According to PBE0-D3(BJ), gaseous Rh(allyl)3 has a molecular dipole of 0.40 D, an orbital energy of the HOMO of -5.99 eV, a calculated HOMO/LUMO gap, ΔE_H-L of 5.68 eV, a zero point energy of 561.8 kJ mol⁻¹, a standard-state entropy at 298 K of 432 J/(mol K) and a harmonic frequency of the mode with the highest IR intensity of 3147 1/cm.
At the r2SCAN+rVV10 level, a surface Si atom (bonded to 3 O, and to Cl of the adsorbate; 3.3 Å below the adsorbate-free surface's top heavy atom) beside reacted MoOCl4 (split into Cl3MoO (on O) and Cl (on Si)) on amorphous SiO2 bearing 4.1 fluorine atoms per square nanometer (surface coverage 0.69 nm⁻²) (remark: one small patch, and a learned potential made the glass; the surface is metastable, as it has a lower form; other products may be lower) shows a shortest Si–O bond length of 1.61 Å, a largest bonded Si–O distance of 1.62 Å and a surface–adsorbate Si–Cl bond length of 2.04 Å.
At the r2SCAN+rVV10 level, PCl3 on an initially clean (111) surface of CoSi2, topmost layers Si-Co-Si (coverage 0.91 × 10¹⁴ cm⁻², molecular state) (remark: at best metastable, as a reacted form is lower in r2SCAN+rVV10) shows a deformation energy of the substrate of 0.42 eV, an E(adsorbate in adsorbed geometry) − E(relaxed free adsorbate) of 0.03 eV, an adsorbate-slab interaction energy, excluding deformation energies of -2.16 eV, a nonlocal correlation contribution to the adsorption energy (dispersion) of -0.43 eV, a change in zero-point energy upon adsorption of 0.04 eV and a highest normal-mode wavenumber of the adsorbate in the harmonic approximation of 505 1/cm.
According to rev-vdW-DF2//r2SCAN+rVV10, the reaction SiH3* → SiH2* + H* (decomposition of an adsorbed fragment; the group's H moves to a surface Si atom that is three or more bonds from its site, and its Si atom bonds to a surface Si atom that is two bonds from its site) at the two atoms of one dimer (Si-SiH3 and Si-H) on otherwise clean Si(001)-2×1, with one P atom just under the site (2.36 nm² cell) (remark: r2SCAN+rVV10 missed its lab check on barriers; a bare dimer is flat rather than buckled in some state; a lower path may exist; its electronic state is in doubt) has a forward reaction barrier, E_a,fwd of 1.01 eV and a barrier for the reverse reaction of 1.72 eV.
According to r2SCAN+rVV10, a Cl atom (bonded to Si; one of 2 alike) of gaseous dichlorodimethylsilane (SiMe2Cl2) (isolated molecule) has an interatomic distance between bonded Cl and Si atoms of 2.06 Å.
At the harmonic transition-state theory on r2SCAN+rVV10//rev-vdW-DF2 level, *H2O2 → *OOH + *H over Ir(111) (remark: the same calculation in rev-vdW-DF2 missed its lab check on barriers; further bonds break past the saddle) shows a log₁₀ of the forward rate constant k_f (s⁻¹) at 200 °C of 7.6, a log₁₀ of the forward rate constant k_f (s⁻¹) at 300 °C of 8.4, a log₁₀ of the forward rate constant k_f (s⁻¹) at 400 °C of 9.0, a log₁₀(k_−1/s⁻¹), reverse step, per site with θ = 1 for each reacting adsorbate, T = 300 °C of 6.8 and a common logarithm of the reaction probability per molecule striking the surface from the gas at 300 °C of -0.4.
According to rev-vdW-DF2, parallel-aligned 2L InSe under interlayer sliding from AbbA-BccB to AbbA-CaaC stacking (at 0.5 GPa vertical pressure, sites listed from the bottom up, capitals for anions) (remark: the same calculation in r2SCAN+rVV10 missed its lab check; sensitive to the choice of valence shells) has a Frenkel–Kontorova soliton width for a shear wall of 2.96 nm.
According to HSE06-D3(BJ)//r2SCAN+rVV10, the reaction SiMe3(NMe2) → SiMe3* + NMe2* (dissociative adsorption) on unpassivated InP(110) surface (surface cell area 1.47 nm²) (remark: not checked against measurements) has a ΔE_ads before reaction (negative if bound) of -1.27 eV and an energy of the product relative to the separated reactants of -0.83 eV.